First-principles data

[DFT (PBEsol)] Cd2MgZnS2Se2 (P3m1), periodic 2/2 multilayer: formation energy = -0.8 eV/atom
[DFT (PBEsol)] W2VCrN4 (P2/m), periodic 1/1 multilayer (remark: doubtful: it includes the strain energy of another functional's geometry): formation energy = -0.7 eV/atom
[SevenNet-l3i5 (machine-learned potential)] Y4AlInN6 (Pmmn), periodic 2/2 multilayer: formation energy = -1.2 eV/atom
[DFT (PBE)] CuPt-ordered Ga2SbAs (R3m): formation energy = -0.2 eV/atom
[SCAN] C15 ZrV2 (Fd-3m) (remark: doubtful: it includes the strain energy of another functional's geometry): formation energy = 0.1 eV/atom
[DFT (PBE)] VFe2Al (Fm-3m) (remark: doubtful: it includes the strain energy of another functional's geometry): formation energy = -0.4 eV/atom
[SCAN] BaPbHf2O6 (P4/mmm) (remark: doubtful: it includes the strain energy of another functional's geometry): formation energy = -3.3 eV/atom
[DFT (r2SCAN)] SnGe3Te2Se2 (R3m), 2 + 2 superlattice: formation energy = -0.2 eV/atom
[DFT (PBE)] AgGaSeTe (P3m1) (remark: doubtful: it includes the strain energy of another functional's geometry): formation energy = -0.1 eV/atom
[SevenNet-l3i5+D3(BJ) (machine-learned potential)] Hf2SnSiO8 (P-1), periodic 1/1 multilayer: formation energy = -2.8 eV/atom
[DFT (PBE)] SnPbSi2Ge4 (P3m1), periodic 2/2 multilayer (remark: doubtful: it includes the strain energy of another functional's geometry): formation energy = 0.2 eV/atom
[PBE+D3] In2Ga4AsPSb4 (P3m1), periodic 1/1 multilayer: formation energy = -0.2 eV/atom
[DFT (LDA)] Ir2Cu3Ni3 (P2/m), 1 + 1 superlattice (remark: doubtful: it includes the strain energy of another functional's geometry): formation energy = 0.1 eV/atom
[DFT (PBE)] InGaNAs (P3m1): formation energy = -0.1 eV/atom
[DFT (PBEsol)] GeSnO4 (P21/m): formation energy = -1.6 eV/atom
[MACE-MPA-0+D3(BJ) (machine-learned potential)] ZnCdSe2 (P3m1): formation energy = -0.6 eV/atom